First-principles data

Compound	Symmetry	Method	Remark	Formation energy from the elements [eV per atom]
rhombohedral Pd-Ag compound Pd<sub>7</sub>Ag<sub>6</sub>	R-3m	PET-MAD-S 1.6 (machine-learned potential)	-	0.0
rhombohedral Pu-Zn-Pd compound Pu<sub>2</sub>Zn<sub>3</sub>Pd	R-3m	DFT-PBEsol	not the ground state	-0.4
triclinic Co<sub>2</sub>La<sub>2</sub>BC<sub>3</sub>	P1	DFT-PBEsol	-	-0.3
orthorhombic Sc<sub>3</sub>InGaN<sub>5</sub> (scandium indium gallium nitride)	Imm2	DFT (LDA)	doubtful: it includes the strain energy of another functional's geometry	-1.6